HSE06 on r²SCAN geometries gives an O atom (bonded to 1 Ga and 2 Zn; 2.80 Å from the defect) at an O vacancy holding one H (charge +1; as H on metal; the missing O was bonded to 1 Ga and 3 Zn; nearest metals Ga at 1.9 Å, Zn at 2.1 Å, Zn at 2.7 Å, Ga at 2.8 Å and Zn at 3.1 Å) in amorphous Ga-Zn-O with Ga:Zn = 1:1 (remark: such values missed their lab check; a learned potential made the glass) a ¹⁷O quadrupolar coupling constant C_Q of 5.75 MHz.
DFT (r2SCAN) gives wurtzite ZnO containing 8.33 at.% beryllium relative to total cations ((0001) film, equibiaxial strain +3%, one SQS realization (Zn44Be4O48), single polarization domain) (remark: not checked against measurements) a stiffness tensor element c11 of 204 GPa, a stiffness tensor element c12 of 108 GPa, a stiffness tensor element c13 of 103 GPa, a stiffness tensor element c33 of 174 GPa and a stiffness tensor element c44 of 49 GPa.